Calculated properties

Within r2SCAN on r2SCAN+rVV10 geometries, a B atom (in B2H5; bonded to 4 H and B) of the adsorbed product of the step B2H6 → H* + B2H5* (B2H6 dissociates at its B-H bond) on bare Al(111) (coverage 0.91 per nm²) (remark: the product may have lower forms) is found to have a ground-state partial charge on B from Bader analysis of 1.82 e, a Bader charge on B in the core-hole state, including the charge of the hole of -0.21 e and an adsorbate Bader electron gain in the core-hole state (overstates charge transfer) of 0.81.

Within r2SCAN+rVV10, the band of the O-H stretch of hydrogen-bonded OH bonded to Si (mixed with the O-H stretch of weakly hydrogen-bonded OH bonded to Hf and Si; the lower in wavenumber of 2 such; one mode per cell) at the reacting site after the step O-HfCl3* + HCOOH → O-HfCl2(O2CH)* + HCl (earlier: HfCl4 binds at O-H and loses Cl as HCl) on SiO₂(101) (α-cristobalite, 4.9 single silanols/nm²) (1.6 nm² supercell) (remark: not checked against measurements; the product may have lower forms) is found to have an infrared intensity per cell for polarization perpendicular to the surface of 100 km/mol.

An O atom (bonded to 2 Ga and 1 Zn; to 3 Ga without the defect; 2.60 Å from the defect) at an O vacancy with one H 2.4 Å away (charge -1; as H on metal; the missing O was bonded to 3 Ga; the metals nearest to the vacant site are Ga at 1.4 Å, Zn at 2.0 Å, Ga at 2.3 Å, Zn at 3.0 Å and Ga at 3.2 Å) in In-Ga-Zn oxide (amorphous, 1:2:1 metal atomic ratio) was studied in r²SCAN (remark: such values missed their lab check; a learned potential made the glass; metals trap two of the electrons, and in HSE06 such forms are almost never as stable as charge +1), where its C_Q (e²qQ/h) of ¹⁷O equals 4.42 MHz and its electric-field-gradient (EFG) asymmetry η equals 0.19.

Within r2SCAN+rVV10//rev-vdW-DF2, the reaction C2* → 2 C* on Ru/Si-terminated CsCl-type RuSi(110) precovered with 12.3 Si per nm² (0.97 nm² surface supercell) (remark: the same calculation in rev-vdW-DF2 missed its lab check on clean surfaces' barriers; the saddle has no imaginary mode on a rigid slab; the clean surface's value is doubtful) is found to have a transition-state energy relative to that on the clean surface, both referenced to the gas phase of -0.37 eV.

Within RPBE, Nb diffusion along the Σ17 (530)[001] symmetric tilt grain boundary in bcc Mo (remark: the same calculation in r2SCAN missed its lab check) is found to have a segregation energy referenced to the solute's lowest-energy site in bulk Mo (negative values favor segregation) of -0.17 eV.

Ba substituting for Sb (BaSb) in orthorhombic Sb₂Se₃ [Pnma] (at the 4c position, 6 × Se at ⟨d⟩ = 2.95 Å, Δμ = 0 for every species exchanged, relative to its elemental phase) was studied in HSE (remark: not checked against measurements), where its defect formation energy at mid-gap equals -3.66 eV, its most stable charge state with the Fermi level at midgap equals -1 e, its defect formation energy of the +1 charge state for EF at the valence band edge equals -3.66 eV and its defect formation energy of the -1 charge state for EF at the valence band edge equals -2.94 eV.

An In atom (with a share of the trapped electrons; neighbours O at 2.07, 2.14, 2.15 and 2.15 Å; nearest metal In at 2.95 Å; 4.33 Å from the defect) at interstitial H (charge -1; as a hydroxyl; nearest metals In at 2.4 Å, In at 2.5 Å, In at 2.7 Å, In at 2.9 Å and Ga at 3.2 Å) in In-Ga-Zn oxide (amorphous, 10:1:1 metal atomic ratio) was studied in LAK ΔSCF on r2SCAN geometries (remark: not checked against measurements; a learned potential made the glass; it may ionize in a larger cell; metals trap two of the electrons, and in HSE06 such forms are almost never as stable as charge +1; includes a lasting rearrangement of the glass; without the cell's charged background, about 0.2 eV higher per unit of positive charge), where its In 3d core-level shift (CLS) from the mean In binding energy in the pristine film equals -0.05 eV.

SiHMe3 adsorbed on hydroxylated wurtzite ZnO(0001), with 5.6 bridging OH per nm² (molecularly adsorbed at 0.92 per nm²) was studied in r2SCAN+rVV10 (remark: the slab has an unscreened polarization field; at best metastable, as a reacted form is lower in r2SCAN+rVV10), where its minimum nonbonded H(ads)···Zn(surf) distance equals 2.43 Å.

Within PBEsol (partly with r2SCAN force constants) + T-matrix, Hf on Mg's site in MgO [Fm-3m] (charge +2) (remark: not checked against measurements; the defect's scattering is probably a little low; a charged defect's resonance can depend on the cell's size) is found to have a lowest phonon resonance frequency (sharp or broad resonance) in the scattering phase shifts of 3.9 THz.

Within binary-encounter-Bethe (BEB) theory on Hartree-Fock orbitals with an ωB97M-V threshold, gaseous Sb(SiMe3)Cl2 (name: dichloro(trimethylsilyl)antimony) (remark: not checked against measurements) is found to have an electron impact energy at maximum σ_ion of 67 eV.

Within LAK with a full core hole on r2SCAN geometries, an O atom (neighbours Ga at 2.00 Å (which has 5 O), In at 2.09 Å (5 O), In at 2.13 Å (6 O)) in amorphous In-Ga oxide (In:Ga = 1:1) (defect-free, quenched sample 7, 1 eV broadening, energy scale calibrated to ZnO's measured peak) (remark: not checked against measurements; a learned potential made the glass) is found to have an O K-edge absorption cross section at the 1st of 2 peaks of 1.02 Mb and an O K-edge XAS intensity at the top of peak 2 of 2 (as a cross section) of 0.70 Mb.

gaseous ZnCl(NH2) (name: amidochlorozinc) was studied in binary-encounter-Bethe (BEB) theory on G0W0 levels//ωB97X-D3(BJ) (remark: not checked against measurements), where its electron impact energy at maximum σ_ion equals 80 eV.

Ni substituting for Sb (NiSb) in rhombohedral Sb₂Te₃ was studied in r2SCAN+rVV10 with HSE06 band edges (remark: a charge may not be stable; a further charge may be stable; this method missed its lab check), where its lowest thermodynamically stable charge state equals -3 e.

Within RPBE//rev-vdW-DF2, the breakdown of adsorbed Al(N(CH₃)₂)2Cl into surface-bound Al(N(CH₃)₂)Cl and N(CH₃)₂ fragments on the aluminum-terminated (100) face of NiAl is found to have an Ea from the adsorbed reactant of 0.75 eV and an Ea,app (from the gas-phase reactant) of -1.22 eV.

Br substituting for O (BrO) in bixbyite In₂O₃ [Ia3̄] (charge +2, spin 1/2, about C1 symmetry, nucleus: In with 6 O at 2.11 to 2.27 Å, 2.27 Å from the atom with the most spin) was studied in HSE (remark: the isotropic part lacks core polarization), where its A_iso(¹¹⁵In) equals -67.4 MHz and its axial hyperfine parameter b for indium-115 (with A∥ = a + 2b) equals -2.18 MHz.

Hf₀.₅Zr₀.₅O₂ (polar orthorhombic Pca2₁) doped with Zn on 3.12% of the cation sublattice and charge-balanced by vacancies on 1.56% of O sites (εxx = εyy = +2% referred to the polar phase's (111) plane, this phase's own lowest-energy orientation, one SQS realization, Zr₁₆Hf₁₅ZnO₆₃) was studied in r2SCAN+rVV10, where its mean Zn charge state from Bader partitioning, positive for electron loss equals 1.36 e, its mean Hf charge state from Bader partitioning, positive for electron loss equals 2.73 e, its mean Zr charge state from Bader partitioning, positive for electron loss equals 2.69 e and its mean O charge state from Bader partitioning, positive for electron loss equals -1.35 e.

C at the Ir(111)/α-quartz SiO₂(0001) coincidence interface with O-terminated SiO₂ (one solute atom per 0.83 nm², with SiO₂ strained -0.4% and -0.4% to fit a 13:4 surface-cell match at 13.9° rotation) was studied in r²SCAN (remark: this method missed its lab check; an idealized interface, with no sites tried inside the SiO2; the partner has distorted; may depend strongly on the coverage; the fracture surfaces are metastable; the bare oxygen-rich face may have a lower form), where its Rice-Wang strengthening energy per solute atom (positive = strengthening, negative = embrittling), solute remaining on the Ir surface equals 0.45 eV and its change in work of separation per area for cleavage that leaves the solute on iridium equals 0.09 J/m2.

an isolated Pd adatom at the A-type step (square microfacet) of Ag(111) was studied in transition-state theory on r2SCAN+rVV10 (remark: this method missed its lab check on barriers; the prefactor is assumed, and may be tenfold off), where its exchange rate per path for step descent at 25 °C equals 3.1e+09 s⁻¹, its exchange rate per path for step descent at 100 °C equals 1.1e+10 s⁻¹ and its exchange rate per path for step descent at 250 °C equals 4.9e+10 s⁻¹.

Within r²SCAN, a Ga atom (bonded to 5 O; 2.48 Å from the defect) at interstitial H (charge -1; as a hydroxyl; nearest metals Ga at 2.5 Å, Ga at 2.5 Å, Ga at 2.6 Å, Ga at 2.6 Å and Ga at 2.9 Å) in amorphous ternary oxide containing indium and gallium in a mole ratio of 1 to 5 (remark: not checked against measurements; a learned potential made the glass; metals trap two of the electrons, and in HSE06 such forms are almost never as stable as charge +1; includes a lasting rearrangement of the glass; without the cell's charged background, about 0.2 eV higher per unit of positive charge; with the core hole its sign may differ) is found to have a Ga 1s binding energy shift in the initial-state approximation, relative to the Ga mean in the pristine film of 0.17 eV and a change in the atom's initial-state Ga 1s binding energy on introducing the defect of -0.04 eV.

the formation of CH₃N(CH₂)NH₂* and H* from (CH₃)₂NNH₂* on the Ru(0001) slab with Cp preadsorbed at a surface density of 1.9 nm⁻² (1.59 nm² surface supercell) was studied in harmonic transition-state theory on rev-vdW-DF2 (remark: this method missed its lab check on clean surfaces' barriers; any barrier to entering the layer is left out; may be too fast, as any rise to the separated fragments isn't counted), where its log10 γ (reaction probability per gas-phase collision with the surface, no blocking by the layer, 300 °C) equals -0.1.

Within r²SCAN, wurtzite GaN with 25% Be and 25% Hf on the cation sublattice (no applied stress, one SQS realization with cell contents Ga₂₄Be₁₂Hf₁₂N₄₈) (remark: the same calculation in HSE06 missed its lab check) is found to have a calculated band gap (counting any defect levels) of 2.57 eV.

A Ga atom (bonded to 4 O; 3.96 Å from the defect) at an O vacancy holding two H (charge +2; as one H on metal and a hydroxyl; the missing O was bonded to 2 Ga and 1 Zn; nearest metals Ga at 1.8 Å, Ga at 2.1 Å, Zn at 2.5 Å, Ga at 2.9 Å and Ga at 3.1 Å) in amorphous Ga-Zn oxide (Ga:Zn = 5:1) was studied in r²SCAN (remark: not checked against measurements; a learned potential made the glass; without the cell's charged background, about 0.2 eV higher per unit of positive charge; with the core hole its sign may differ), where its Ga 1s binding energy shift in the initial-state approximation, relative to the Ga mean in the pristine film equals -0.15 eV and its change in the atom's initial-state Ga 1s binding energy on introducing the defect equals 0.11 eV.

the reaction Hf(MeCp)(NH2)* + H* → Hf(NH2)* + MeCpH* on Hf/N-terminated HfN(100) (MeCpH: 1-methylcyclopentadiene) was studied in optB88-vdW//rev-vdW-DF2 (remark: this method puts whole depositions too far uphill), where its energy change of the surface reaction, each species adsorbed on its own equals 1.90 eV.

The Ti-vacancy pair (TiZr–VO) in monoclinic ZrO₂ (charge 0, spin 1, on the O site with 3 Zr at a mean 2.09 Å, about C1 symmetry, nucleus: Zr with 6 O at 2.03 to 2.26 Å, 3.39 Å from the atom with the most spin) was studied in HSE (remark: not checked against measurements), where its quadrupole interaction constant eQV_zz/h for zirconium-91 equals -47.1 MHz and its EFG asymmetry (Vxx − Vyy)/Vzz equals 0.62.

The band of the O-H stretch of OH bonded to Al (one mode per cell) at the reacting site after the step O-H* + HfCl4 → O-HfCl3* + HCl on hydroxylated (11̄02) surface of α-Al₂O₃ at OH coverages of 4.1 nm⁻² (terminal) and 4.1 nm⁻² (bridging) (1.2 nm² supercell) was studied in r2SCAN+rVV10 (remark: the product may have lower forms), where its mean length of the bonds involved in the stretch equals 0.957 Å and its Cartesian force constant of the bonded pair projected onto the bond axis equals 51.5 eV/Å².

Within r²SCAN, PtSi(011) [Pnma] (MnP prototype, axis order b < a < c, 15.4-Å slab, 1×1 relaxation cell, cleavage between planes spaced 1.03 Å, Si termination on both surfaces, Pt at a depth of 0.96 Å below the outermost atom) (remark: in r2SCAN the structure is unstable, or nearly so, even before it's strained) is found to have an atomic displacement along the outward surface normal from the bulk-truncated position of -0.19 Å, a lateral displacement relative to the bulk-terminated position of 0.23 Å, a q_Bader of -1.26 e and a shortest platinum-silicon distance of 2.349 Å.

Within HSE, Mn on Hf's site in HfZrO4 [Pc] (polar orthorhombic phase, Hf and Zr in alternate (001) planes, charge +1, spin 2, about C1 symmetry, nucleus: O with 1 Mn at 1.97 Å, 1 Zr at 2.41 Å and 1 Hf at 2.51 Å, 1.97 Å from the atom with the most spin) (remark: a state with opposed spins is lower; the ground state is unsure) is found to have a ¹⁷O principal hyperfine coupling constant (smallest in magnitude) of 15.5 MHz, a principal component of A(¹⁷O) with the second-largest magnitude of 20.2 MHz, a largest-magnitude principal value of the ¹⁷O hyperfine tensor of -73.1 MHz and a core contribution to the ¹⁷O Fermi contact term of 26.0 MHz.

Within PBEsol ΔSCF on r2SCAN+rVV10 geometries, a Co atom (in C5H5Co; bonded to 5 C, and to 3 Co of the surface) of the adsorbed product of the step Co(C5H5)(CO)* → Co(C5H5)* + CO* (earlier: CoCp(CO)2 dissociates at its bond to CO) on clean Co(0001) (1.19 nm⁻² coverage) (remark: its lab check passed, but had no case like this; its calibration, in a metal, may not carry over; the product may have lower forms; about the mean of a spin-split line; less sure for a transition metal in a compound) is found to have an EB(Co 2p3/2) (EF = 0, calibrated to one experimental line) of 778.28 eV.

the reaction CH2C* → CH2* + C* on Al/Cu-terminated η2-CuAl(001) (axes b < c < a) was studied in r2SCAN+rVV10//rev-vdW-DF2 (remark: not checked against measurements), where its energy change of the surface reaction, each species adsorbed on its own equals 0.31 eV.

Within r²SCAN, oxygen interstitial near the heterointerface of an amorphous Al₂O₃ film on amorphous InGaZn₄O₇ (in amorphous InGaZn₄O₇, 5.7 Å away from interface 1, relaxed coordination 1 × Ga + 2 × Zn in charge state +1 and 3 × Ga in charge state -2) (remark: one site in one model; the glass itself may hold the carrier; includes a wider rearrangement of the stack; the defect moves or rebonds away from this site; not converged with the cell's size; its depth differs with its charge; the same calculation in HSE06 missed its lab check) is found to have a thermodynamic charge-state transition energy (0/-2) measured from the valence band top of amorphous InGaZn₄O₇ of 0.73 eV.

Within r2SCAN ΔSCF on HSE06 geometries, an N atom (bonded to 3 Si at 1.70 to 1.71 Å; 3.3 Å from the defect's centre; 5.6 Å into the amorphous Si3N4 from the other interface) at a Si dangling bond (backed by three N) (charge -1; 6.9 Å into the amorphous Si3N4 from the interface) in a stack of SiO2 on Si3N4 (remark: atoms' shifts narrowly missed their lab check; one small model of the interface) is found to have a XPS binding-energy shift of N 1s from the same atom's defect-free value of -0.63 eV.

Within PBEsol on r2SCAN geometries, Ga substituting for Rh (GaRh) in RhAl [Pm3̄m] (chemical potentials bounded by the elemental phases or spontaneous vacancy formation, competing compounds not considered) (remark: not checked against measurements) is found to have a dissolution energy of Ga from bulk Ga (Rh-rich) of 3.13 eV and a dissolution energy of Ga from bulk Ga (Al-rich) of 1.20 eV.